- Ir5 Ni1 (Pmmn): r2SCAN minimum Ir–Ir interatomic distance 2.66 angstrom, Ni–Ir nearest-neighbor distance 2.66 angstrom
- Yb2Ti2O7 (Fd-3m): r2SCAN average Bader volume per Yb atom 12.1 Å³, average Bader volume per Ti atom 6.7 Å³, average Bader volume per O atom 12.6 Å³
- La2 O7 Sb2 (P1): HSE06 calculated E_gap 3.03 eV
- ZnC4N4H2S6 (Pbcn): r2SCAN+rVV10 electron effective mass along c 1.4 mₑ, electron effective mass along b 2.6 mₑ, electron effective mass along the a axis 5.7 mₑ
- BaCuThS4 (P21/m): r2SCAN calculated E_gap 0.00 eV
- As1 Hf1 Ni1 O6 (P42nm): r2SCAN+U electron occupation of the 3d subshell per nickel atom 8.1, centroid of the occupied Ni 3d PDOS (E_VBM = 0) -3.54 eV, electron occupation of the 5d subshell per hafnium atom 1.7, centroid of the occupied Hf 5d PDOS (E_VBM = 0) -3.79 eV, electron occupation of the 4s subshell per arsenic atom 0.6, centroid of the occupied As 4s PDOS (E_VBM = 0) -9.72 eV
- CuPt2F12 (P-1): r2SCAN+rVV10 magnetization 0.20 T, spin polarization at the Fermi level -100 %
- S1 Se2 Sr3 (P-3m1): r2SCAN+rVV10 shifted to the HSE06 gap static index of refraction (electronic only) 2.14, optical permittivity ε_opt 4.58, refractive index at a wavelength of 589 nm 2.23, long-wavelength Δn 0.002, optical birefringence at 589 nm 0.001, V_d 16
- half-Heusler LiCdSb: r2SCAN+rVV10 ΔE(VB1–VB2) 0.00 eV
- Ga1 In2 La9 (P4/mmm): r2SCAN indium electric field gradient (V_zz) 0.71 ×10²¹ V/m², electric field gradient asymmetry η at the indium nucleus 0.00, size of the In NMR quadrupolar coupling C_Q 13.3 MHz, highest nuclear quadrupole resonance frequency of indium 2.21 MHz, gallium electric field gradient (V_zz) -0.88 ×10²¹ V/m², electric field gradient asymmetry η at the gallium nucleus 0.00
- Cu3 Ge1 O4 (Cm): HSE06 size of the largest magnetic moment inside any copper atomic sphere 0.53 μB
- Cl4 F2 Pt1 Rb2 (I4/mmm): r2SCAN+rVV10 electron occupation of the 2p subshell per fluorine atom 5.6, centroid of the occupied F 2p PDOS (E_VBM = 0) -2.91 eV
- In1 Li4 O8 Rh3 (R-3m): r2SCAN cell volume per atom 9.7 Å3/atom
- Cu2 Pd1 Pt9 (P4/mmm): r2SCAN bare intraband plasma frequency ħω_p 5.61 eV, smallest principal value of unscreened ħω_p 5.16 eV, −Re(ε)/Im(ε) at a wavelength of 633 nm 0.95, α_s (opaque sample) 22 %, visible light transmittance of a 10 nm film 19 %, hyperbolic window width 0.00 eV
- Ca5Ag2Ge (I4/mcm): r2SCAN bare intraband plasma frequency ħω_p 1.97 eV, lowest plasmon frequency 10.55 eV, −Re(ε)/Im(ε) at a wavelength of 633 nm 0.47, α_s (opaque sample) 41 %, visible light transmittance of a 10 nm film 39 %, hyperbolic window width 0.00 eV
- Pd2 Ti3 Zn2 (R-3m): r2SCAN calculated E_gap 0.00 eV